First-principles data

According to DFT (PBEsol), Pt randomly substituted for Rh in Rh (space group Fm-3m) (concentration of 25.0 per 100 host sites) has a typical spacing from one platinum atom to the closest other platinum atom of 2.71 Å, a typical shortest Pt–Rh distance for each Pt atom of 2.68 Å and a typical spacing from one rhodium atom to the closest other rhodium atom of 2.66 Å.